First-principles data

HfTiZr2O8 (space group I-42m), +1.5% biaxial strain in the (110) plane, other dimensions held by PBE → elastic strain energy 5.018 meV atom⁻¹, average in-plane normal stress (+ tensile, − compressive) 5.073 GPa
trigonal Ge₃Si₅ (space group #156), -3% biaxial strain in the (0001) plane by GFN1-xTB (tight binding) → elastic strain energy 23.89 meV atom⁻¹, average in-plane normal stress (+ tensile, − compressive) -5.842 GPa
orthorhombic MoNi₃ (space group #59), +2.25% shear strain between [010] and [001] by MACE-MPA-0 (machine-learned potential) → elastic strain energy 2.019 meV atom⁻¹, shearing stress (τ) 2.398 GPa
rhombohedral gallium monophosphide (space group #166), +3.6% biaxial strain in the (0001) plane by PBEsol → elastic strain energy 27.48 meV atom⁻¹, average in-plane normal stress (+ tensile, − compressive) 5.746 GPa
trigonal Ru₂Ir₅Co₅ (space group #156), -0.75% biaxial strain in the (0001) plane by PET-OMat-S (machine-learned potential) → elastic strain energy 2.469 meV atom⁻¹, average in-plane normal stress (+ tensile, − compressive) -4.062 GPa
trigonal InGaP₂ (space group #156), +3% shear strain between [11-20] and [1-100] by PBEsol → elastic strain energy 2.496 meV atom⁻¹, shearing stress (τ) 1.175 GPa
trigonal zinc monosulfide (space group #156), +2.25% shear strain between [1-100] and [11-20] by PBE → elastic strain energy 1.071 meV atom⁻¹, shearing stress (τ) 0.783 GPa
Cd4SiS6 (space group Cc), +3% shear strain between [010] and [001] by PET-OMat-S (machine-learned potential) → elastic strain energy 1.292 meV atom⁻¹, shearing stress (τ) 0.558 GPa
copper tungsten sulfide, 2D slab, +4% biaxial strain in its plane by PET-OMat-S (machine-learned potential) → elastic strain energy 22.60 meV atom⁻¹, average in-plane stress σ2D (+ tensile, − compressive) 1.935 N/m
perovskite lanthanum scandium oxide, +3% uniaxial strain along [001], other dimensions held by PET-OMat-S (machine-learned potential) → elastic strain energy 10.05 meV atom⁻¹, uniaxial normal stress (compression negative) 7.794 GPa
RuIr3O8 (space group R-3), +2% biaxial strain in the (11-20) plane by PBE → elastic strain energy 12.28 meV atom⁻¹, average in-plane normal stress (+ tensile, − compressive) 9.937 GPa
rhombohedral InAlPSb (space group #160), +2% uniaxial strain along [11-20] by PBEsol → elastic strain energy 2.512 meV atom⁻¹, uniaxial normal stress (compression negative) 1.575 GPa
TiRh (space group P4/mmm), +2.4% biaxial strain in the (001) plane by r2SCAN (remark: doubtful) → elastic strain energy 7.948 meV atom⁻¹
CuPt-ordered InGaSb₂, -1% uniaxial strain along [11-20] by PBE+D3 (remark: doubtful: it includes the strain energy of another functional's geometry) → elastic strain energy 2.368 meV atom⁻¹
monoclinic Ni₃PdSi₄ (space group #6), -1.2% uniaxial strain along [010] by MACE-MPA-0 (machine-learned potential) → elastic strain energy 0.379 meV atom⁻¹, uniaxial normal stress (compression negative) -0.791 GPa
ZrCS (space group C2/m), +1% biaxial strain in the (001) plane by PET-OMat-S (machine-learned potential) → elastic strain energy 2.146 meV atom⁻¹, average in-plane normal stress (+ tensile, − compressive) 2.163 GPa
rhombohedral Zn₇Se₂Te₅ (space group #160), -1.6% biaxial strain in the (0001) plane by Stillinger-Weber (force field) → elastic strain energy 5.879 meV atom⁻¹, average in-plane normal stress (+ tensile, − compressive) -2.358 GPa
rhombohedral Co₃NiSi₄ (space group #146), -3% uniaxial strain along [1-100] by GFN1-xTB (tight binding) → elastic strain energy 5.432 meV atom⁻¹, uniaxial normal stress (compression negative) -4.824 GPa
cubic barium zirconium oxide (space group #221), +1.6% biaxial strain in the (110) plane by PET-OMAD-S (machine-learned potential) → elastic strain energy 6.790 meV atom⁻¹, average in-plane normal stress (+ tensile, − compressive) 4.516 GPa
MgSnSi2O7 (space group C2), +3.38% shear strain between [001] and [010] by SevenNet-l3i5 (machine-learned potential) → elastic strain energy 3.871 meV atom⁻¹, shearing stress (τ) 3.150 GPa
high quartz (silicon(IV) oxide), +0.8% biaxial strain in the (10-10) plane by non-SCC DFTB (tight binding) → elastic strain energy 1.122 meV atom⁻¹, average in-plane normal stress (+ tensile, − compressive) 1.728 GPa
MgZn3S4 (space group Pm), +2.4% uniaxial strain along [010], other dimensions held by PET-OMat-S (machine-learned potential) → elastic strain energy 3.659 meV atom⁻¹, uniaxial normal stress (compression negative) 2.307 GPa
cubic MgZn₃O₄ (space group #215), +3% uniaxial strain along [001] by PBEsol → elastic strain energy 1.856 meV atom⁻¹
orthorhombic WMo₃S₈ (space group #44), -1.5% biaxial strain in the (010) plane by PBE+D3(BJ) → elastic strain energy 7.549 meV atom⁻¹, average in-plane normal stress (+ tensile, − compressive) -4.566 GPa